trigonal Pt3TeSe5 (P31m, #157), -1.5% uniaxial strain along [11-20] by DFT-LDA -> mean density of states in a window of roughly ±0.2 eV centred on EF 0.294 states/eV per atom
Cd2ZnS3 (P3m1) by DFT (PBE) -> G_VRH 20.28 GPa, VRH Young's modulus 54.42 GPa, elastic stiffness c11 86.66 GPa, elastic stiffness c12 41.35 GPa, elastic stiffness c13 38.64 GPa